Calculated properties

perovskite BaZrO3 with 1 Cd for Ba in 8 formula units, stress-free, space group Pm / r2SCAN+rVV10 (remark: not checked against measurements) / mean distance between barium and its coordinating neighbours 2.900 Å / shortest Ba–ligand distance 2.688 Å / effective CN of Ba atoms 10.8 / maximum barium offset with respect to its site in the ideal structure 0.10 Å / mean distance between cadmium and its coordinating neighbours 2.399 Å / shortest Cd–ligand distance 2.305 Å
Si on Hf's site near the interface of monoclinic HfO2(001) on amorphous SiO2, 0.4 Å into the monoclinic HfO2 from interface 2, at a site bonded to 7 O / HSE (remark: one site in one model; includes a wider rearrangement of the stack; not converged with the cell's size; this method missed its lab check) / ε(0/-2) − E_VBM (monoclinic HfO2) 5.30 eV / thermodynamic transition level (0/-2) below the monoclinic HfO2 CBM 0.39 eV / 0/-2 CTL referenced to the VBM of amorphous SiO2 5.91 eV / Ec − E(0/-2), amorphous SiO2 1.57 eV
cubic diamond (C), pair made of a native carbon interstitial and a substitutional aluminum impurity, charge -2, spin 1/2, about Cs symmetry, nucleus: C with 3 C at 1.32 to 1.44 Å and 1 Al at 2.04 Å, part of the defect, 1.32 Å from the atom with the most spin / HSE / ¹³C hyperfine tensor eigenvalue with the smallest absolute value -23.1 MHz / middle principal component of the carbon-13 HFC tensor (ordered by magnitude) -24.0 MHz / ¹³C hyperfine tensor eigenvalue with the largest absolute value -30.0 MHz / core polarisation term of the ¹³C isotropic HFCC 2.53 MHz
the gas-phase reaction Mn(CF3)(CO)5 → Mn(CO)5 + CF3 / a collision-limit estimate on ωB97M(2)//PBE0-D3(BJ) (remark: not checked against measurements) / upper limit of log10 k∞ (k∞ in s⁻¹) at 200 °C -8.1 / upper limit of log10 k∞ (k∞ in s⁻¹) at 300 °C -3.3 / upper limit of log10 k∞ (k∞ in s⁻¹) at 400 °C 0.1
TaN (P-6m2), diffusion of interstitial phosphorus, at rest P takes a site of N and pushes that atom out, in the fastest direction, within the (001) plane / r2SCAN+rVV10 + harmonic transition-state theory on rescaled r2SCAN geometries and vibrations (remark: not checked against measurements; the small cell strains the interstitial, raising its energy; the small cell strains the saddle, raising its energy; a lower path may have been missed; most of the impurity would be trapped at vacancies, so a measured diffusivity would be lower) / log10 of the diffusion coefficient in m²/s at 100 °C -58.4 / log10 of the diffusion coefficient in m²/s at 400 °C -35.2 / log10 of the diffusion coefficient in m²/s at 800 °C -24.6 / effective activation energy of diffusivity, −kB d(ln D)/d(1/T), at 400 °C 3.84 eV / log10 D0 (D0 in m²/s, T = 400 °C) -6.5
saddle point for gas-phase formation of Hf(SiF3)F3 from HfF4 and SiF2 by insertion, singlet path, step 2 of 2 / ωB97X-D3(BJ) / distance between the Hf and F atoms whose bond is broken in the reaction 1.94 Å / Hf–F Mayer BO (bond cleaved in the reaction) 0.83 / d(Hf–Si) for the bond formed by the reaction 3.50 Å / Mayer bond order (MBO) of the Hf–Si bond created during the reaction 0.10 / d(Si–F) for the bond formed by the reaction 2.51 Å / Mayer bond order (MBO) of the Si–F bond created during the reaction 0.10
Ru(acac)2(CO)2 adsorbed on Ru(0001) precovered with 5.7 NH per nm², 1.59 nm² cell, acac: acetylacetonate / RPBE//rev-vdW-DF2 (remark: the same calculation in rev-vdW-DF2 missed its lab check on clean surfaces) / E_ads (negative if bound) 1.17 eV / ΔΔE_ads vs. clean surface (positive = weaker binding) 0.64 eV
the aqueous cleavage of the Si-O bond of Si((CH2)3NH2)(OH)2-OSiH3 (a cluster model of a low-k film or a silane's monolayer) by water (helped by H3PO4), 3 further explicit waters, etchant at 1 mol/L, associative path / LC-ωPBE-D3(BJ)/SMD//B3LYP-D4 (remark: this method missed its lab check; in ωB97M-V/SMD it lies below a neighboring minimum, so is no barrier from that side) / ΔG at 25 °C from the separated reactants to the first transition state (Si–O bond formation with hydrogen transfer) 30.8 kJ/mol
zinc-blende GaP, pair made of zinc incorporated on the gallium sublattice and magnesium incorporated on the gallium sublattice, charge -1, spin 1/2, about Cs symmetry, nucleus: P with 4 Ga at 2.36 to 2.37 Å, 7.54 Å from the atom with the most spin / HSE (remark: probably depends on the cell's size) / ∫(ρ↑ − ρ↓) dV over the atom's Voronoi cell 0.030 electrons / spin-up minus spin-down s occupation in the atom's PAW sphere 0.001 electrons / l = 1 component of the spin population in the atom's PAW sphere 0.020 electrons
gas-phase formation of Rh(CH3O)3 and HCl from Rh(CH3O)2Cl and CH3OH by protonolysis / transition-state theory with Eckart tunneling on PBE0-D3(BJ)//ωB97X-D3(BJ) (remark: the same calculation in ωB97M-V missed its lab check on rates) / log10 k at 100 °C (high-pressure limit, k in cm³ molecule⁻¹ s⁻¹) -22.0 / log10 k at 200 °C (high-pressure limit, k in cm³ molecule⁻¹ s⁻¹) -20.4 / log10 k at 300 °C (high-pressure limit, k in cm³ molecule⁻¹ s⁻¹) -19.3 / log10 k at 400 °C (high-pressure limit, k in cm³ molecule⁻¹ s⁻¹) -18.5
arsenic vacancy with O added, close to the interface between Al2O3 and As-terminated GaAs(001), 0.7 Å into the GaAs from interface 1, the upper As-terminated (001) face of GaAs against Al2O3 / TASK (remark: one site in one model; shallow levels aren't counted) / equilibrium trap charge state with the Fermi level at Ev of GaAs 1 e / stable charge state at the CBM of GaAs -1 e
zinc-blende BN, pair made of carbon incorporated on the nitrogen sublattice and carbon incorporated on the nitrogen sublattice, charge -1, spin 1/2, about C2v symmetry, nucleus: B with 4 N at 1.56 to 1.57 Å, 3.97 Å from the atom with the most spin, mean of 2 alike / r2SCAN on HSE06 geometries (remark: in a test radical the isotropic part was over 25% off the all-electron value) / isotropic ¹¹B hyperfine coupling constant 2.93 MHz / dipolar hyperfine coupling T of ¹¹B (A∥ = a_iso + 2T) 1.06 MHz
ordered In0.25Al0.75As (P-43m), rhodium incorporated on the indium sublattice, an ordered alloy, with the pure elements as reservoirs / HSE (remark: a hybrid suits this metal reservoir poorly; not checked against measurements) / defect formation energy of the -2 charge state for EF at the valence band edge 4.65 eV
amorphous 10:1:1 indium-gallium-zinc oxide, In atom (bonded to 5 O; to 6 O without the defect; 3.66 Å from the defect) at interstitial H (charge -1; as H on metal; nearest metals In at 1.8 Å, In at 2.8 Å, Zn at 2.9 Å, Ga at 3.2 Å and In at 3.2 Å) / HSE06 on r2SCAN geometries (remark: such values missed their lab check, which had only other elements; a learned potential made the glass; usually not the lowest form at this charge; includes a lasting rearrangement of the glass) / ¹¹⁵In C_Q -230 MHz
dimerized Si0.5Ge0.5(100) (2×1) with one Cl adsorbed on every dimer atom, one impact of a neutral 25 eV Xe atom, incident along the normal, on a line that passes 0.53 Å from Cl 2.0 Å above the top and 1.22 Å from Ge at the top, slab at 0 K / RPBE on r2SCAN geometries (remark: not checked against measurements; a longer run might end differently; the slab is thin for this impact; one trajectory, not a mean) / E(relaxed slab) + E(departed species at rest) − E(initial slab) − E(free projectile) 4.39 eV
zinc-blende SiC, pair made of a carbon-on-silicon antisite and boron incorporated on the silicon sublattice, 3C polytype, charge +1, Cs symmetry, local vibrational mode: the 6th highest of 6, mostly of atoms other than the defect's C and B, in a phonon gap / r²SCAN (remark: the structure may be metastable in r2SCAN) / kinetic energy fraction of the mode localized on the larger contributor of the 2 C neighbors at 1.64 Å from the defect B 0.31 / lesser of the fractional contributions to the mode kinetic energy from the 2 C neighbours 1.64 Å away from the B of the defect 0.30 / mode kinetic energy fraction on the defect B 0.08 / modal kinetic energy fraction (one C at 1.63 Å from the defect C) 0.03
Ag diffusion along the coincidence interface of Cu(111) with two sheets of graphene, matched at 12:13 surface cells, rotated by 16.1°, graphene strained by -1.5% and -1.5% / RPBE+D4 (remark: the same calculation in r2SCAN missed its lab check; an idealized interface; its electronic state is unsure; its dispersion energy is unsure) / excess energy of interstitial or interstitialcy Ag over the most favorable Ag state there 1.29 eV
Pca2_1 Hf0.5Zr0.5O2 (111) slab in vacuum (6 cation layers), polar axis c, Hf and Zr in alternate planes, with 1 × (OH⁻ added on the positive face and H⁺ added on the negative face), doped with 1 Ge for Hf per 45 Å² cell, dopants in the middle layers / r2SCAN on r2SCAN+rVV10 geometries (remark: not checked against measurements) / energy of solution of germanium from rutile GeO2, forming monoclinic HfO2 1.116 eV per Ge
monoclinic Ga2O3, pair made of titanium incorporated on the gallium sublattice and silicon incorporated on the gallium sublattice, charge +1, spin 1/2, on the Ga site with 4 O at a mean 1.84 Å and the Ga site with 6 O at a mean 2.00 Å, about Cs symmetry, nucleus: Si with 4 O at 1.64 to 1.65 Å, part of the defect, 3.31 Å from the atom with the most spin / HSE (remark: the isotropic part lacks core polarization) / ²⁹Si HFC Axx (principal value of smallest magnitude) -0.02 MHz / intermediate-magnitude principal value of the ²⁹Si hyperfine tensor 0.07 MHz / largest-magnitude principal value of the ²⁹Si hyperfine tensor -1.19 MHz
amorphous In-Zn oxide (In:Zn = 5:1), O atom (bonded to 4 In; 2.75 Å from the defect) at interstitial H (charge +1; as a hydroxyl; nearest metals In at 2.5 Å, In at 2.6 Å, In at 2.7 Å, In at 2.8 Å and Zn at 2.9 Å) / r²SCAN (remark: such values missed their lab check; a learned potential made the glass) / C_Q (e²qQ/h) of ¹⁷O 2.78 MHz / electric field gradient asymmetry parameter 0.88
aqueous cleavage of the Si-O bond in SiH3-OH by H2O with help from H3PO4, 3 further explicit waters, etchant at 1 mol/L, associative path / PBE0-D3(BJ)/SMD//B3LYP-D4 (remark: this method missed its lab check) / ΔG of the reactant complex vs. separated reactants (25 °C) 10.7 kJ/mol / G(adduct intermediate) − G(separated reactants) at 25 °C 53.5 kJ/mol / ΔG of the product complex vs. separated reactants (25 °C) 13.7 kJ/mol
GaS multilayer of 4 layers with stacking sequence AbbA, CaaC, AbbA, BaaB, sites lettered from the bottom, anions in capitals / LDA (remark: not checked against measurements) / valence-band maximum (VBM) vs. vacuum above the slab -5.815 eV / conduction band edge Ec relative to the vacuum level on the upper side -4.209 eV
proton bound to O at the head-to-tail 90° domain wall on (011) in polar orthorhombic (Pca21) Hf0.5Zr0.5O2, a twin that exchanges b and c, by the operation (a,c,b), cations ordered in planes that alternate along a, charge +1, defect at (0.25, 0.75, 0.75) of the non-polar parent's cell, 3-fold O site, one defect per 75 Å² of wall / HSE06 on r2SCAN+rVV10 geometries (remark: not checked against measurements; the periodic cell distorts the wall's potential step; the wall slides freely from some places; the wall is held partway through a step, so it depends on the defects' spacing; uncorrected for its images' field, which can attract the wall) / Eb to the domain wall (positive if attractive) 0.243 eV
monoclinic HfO2 (P21/c), pair made of niobium incorporated on the hafnium sublattice and carbon incorporated on the oxygen sublattice, charge +2, spin 1/2, on the O site with 3 Hf at a mean 2.08 Å, about C1 symmetry, nucleus: O with 1 C at 1.40 Å, 1 Nb at 2.19 Å and 2 Hf at 2.23 to 2.24 Å, 1.4 Å from the atom with the most spin / HSE / principal component of A(¹⁷O) with the smallest absolute value 1.13 MHz / principal component of A(¹⁷O) with the second-largest magnitude 3.50 MHz / oxygen-17 hyperfine interaction tensor eigenvalue farthest from zero -35.6 MHz / core correction A1c to the ¹⁷O Fermi-contact hyperfine coupling 9.49 MHz
gallium zinc oxide (amorphous, 5 Ga per 1 Zn), Ga atom (bonded to 4 O at 1.84 to 1.89 Å) (the lower in coupling of 2 such), defect-free, quenched sample 7 / LAK on r2SCAN geometries (remark: such values missed their lab check; a learned potential made the glass) / C_Q(⁷¹Ga) -15.0 MHz
RuTi (Pm-3m), interstitial C, under 1 bar each of CH4 and H2, if no compound forms / PBEsol on rescaled r2SCAN geometries (remark: not checked against measurements) / base-10 logarithm of the solid solubility of carbon at 100 °C in atoms per matrix atom -26.7 / base-10 logarithm of the solid solubility of carbon at 400 °C in atoms per matrix atom -12.4 / base-10 logarithm of the solid solubility of carbon at 800 °C in atoms per matrix atom -5.5
gas-phase formation of Rh(CH3CH2O)(CO)2 and CH3CHCH2 from Rh(CH2CHCH2)(CO)2 and CH3CH2OH by protonolysis / ωB97M-V//ωB97X-D3(BJ) (remark: this method missed its lab check on transition metals' reaction enthalpies) / heat of reaction ΔH at 298 K 80.5 kJ/mol / free enthalpy of reaction ΔrG at 100 °C and 1 bar 76.2 kJ/mol / free enthalpy of reaction ΔrG at 200 °C and 1 bar 75.2 kJ/mol / free enthalpy of reaction ΔrG at 300 °C and 1 bar 74.3 kJ/mol / free enthalpy of reaction ΔrG at 400 °C and 1 bar 73.4 kJ/mol
indium zinc oxide (amorphous, 1 In per 1 Zn), In atom (with a share of the trapped electrons; neighbours O at 2.07, 2.12 and 2.35 Å; nearest metal Zn at 2.63 Å; 3.38 Å from the defect) at interstitial H (charge -1; as a hydroxyl; nearest metals Zn at 2.4 Å, Zn at 2.5 Å, Zn at 2.6 Å, Zn at 2.8 Å and In at 3.3 Å) / LAK ΔSCF on r2SCAN geometries (remark: not checked against measurements; a learned potential made the glass; it may ionize in a larger cell; metals trap two of the electrons, and in HSE06 such forms are almost never as stable as charge +1; without the cell's charged background, about 0.2 eV higher per unit of positive charge) / indium 3d core-level binding energy minus its mean value in the film without defects -1.06 eV
pristine (0001) surface of hexagonal La2O3, ordered monolayer of the amine C8H19N (R-NH2 → RNH2*, R = octyl), 2.99 molecules per nm², 2 per cell / r2SCAN+rVV10 on rev-vdW-DF2 geometries (remark: this kind of calculation missed its lab check; such changes were mostly too negative) / work function shift relative to the uncoated surface, from the vacuum potential step in the absence of band bending -1.12 eV
adsorbate-free Ta (110) facet, F atom (in C4F2; bonded to C; F-C 1.35 Å) of reacted hexafluorobutadiene (split into 4 × F (on Ta) and C4F2 (on Ta)), coverage 0.81 per nm² / RPBE ΔSCF on r2SCAN+rVV10 geometries (remark: not checked against measurements; other products may be lower) / ΔEB(F 1s) + Φ(adsorbate-free surface), relative to gaseous C4F6 F bonded to C at 1.35 Å -2.95 eV
Ru2Al3 (I4/mmm), Os on Ru's site, rich limits set by the pure elements or spontaneous vacancies, ignoring other compounds / r²SCAN (remark: not checked against measurements) / solution energy of Os under Ru-rich conditions, relative to bulk Os 0.52 eV / solution energy of Os under Al-rich conditions, relative to bulk Os -1.40 eV
wurtzite Al0.67Sc0.33N with Zn on 4.17% of the cation sites and O on 4.17% of the anion sites, stress-free, one quasi-random Al30Sc16Zn2N46O2 cell, lowest unconstrained path found for polarization reversal in 48 formula units / HSE06 on r2SCAN+rVV10 geometries (remark: not checked against measurements) / energy barrier for polarization reversal 62.1 meV per formula unit